Simulation summary

formula	case	functional	remark	initial-state In 1s binding-energy shift (relative to its element's mean in the defect-free film) [eV]	initial-state In 1s binding-energy shift (relative to the same atom without the defect) [eV]
amorphous InGaZnO4 of low density (5.24 g/cm³)	In atom (bonded to 6 O; 2.88 Å from the defect) at interstitial H (charge -1; as a hydroxyl; nearest metals Ga at 2.4 Å, Zn at 2.8 Å, In at 2.9 Å, Ga at 3.0 Å and Ga at 3.2 Å)	DFT (r2SCAN)	not checked against measurements; a learned potential made the glass; it may ionize in a larger cell; metals trap two of the electrons, and in HSE06 such forms are almost never as stable as charge +1; includes a lasting rearrangement of the glass; without the cell's charged background, about 0.2 eV higher per unit of positive charge; with the core hole its sign may differ	-0.25	-0.03